{"compound": "Cd2Zn3S2Te3", "space_group": "R3m", "system": "(11-20) surface, 8.4 Å film", "method": "HSE", "calculated minimum direct energy gap [eV]": 2.395}
{"compound": "(0 1 0) Cd2CuInSe4 surface", "space_group": "Cm, #8", "system": "8.4 Å film", "method": "HISS", "ionization potential [eV]": 6.09}